Computed values

| compound | symmetry | system | theory | remark | result | observed |
|---|---|---|---|---|---|---|
| La₃Pt₃Ge | P1̄ | zinc replacing germanium (Zn_Ge), substituted fraction x = 1/4 | MS0 | doubtful: it includes the strain energy of another functional's geometry | substitution energy 0.6 eV | - |
| Zr2MoRh | Fm-3m | (110) surface, 6.9 Å film | GGA-PBEsol | - | work function 4.3 eV | - |
| RhSbS₃ | P2₁/m | two-dimensional structure, 2-layer-thick film | mTASK | - | ionization potential 4.8 eV | - |
| Ba₂AuIn₄Ge₃ | P4̄m2 | mercury replacing indium (Hg_In) (site 3 of 3), 25% Hg doping | DFT-LDA | - | density of states within about 0.4 eV of the Fermi level 0.435 states/eV per atom | - |
| Pt₃Zn₂(110) slab | P4/mmm | d_slab = 6.0 Å | GGA-PBEsol | - | work function 5.2 eV | - |
| stibnite (Sb₂S₃) | - | - | MN12-SX | - | calculated widest gap near the Fermi level 1.941 eV; calculated gap between filled and empty levels 1.941 eV | band gap 1.63 eV (300 K, direct) |
| Ta₄AlC₃ | P6₃/mmc | tungsten replacing tantalum (W_Ta) (3-fold site), 3.12% W doping | r²SCAN | - | lattice constant a 3.125 Å; lattice constant c 24.12 Å; mean distance from the doped site to its 3 nearest neighbours 2.129 Å; change in volume per atom -0.252 % | - |
| BeZn₂SeTe₂(112̄0) slab | P3m1 | d_slab = 6.1 Å | r²SCAN | - | surface energy 0.4 J/m² | - |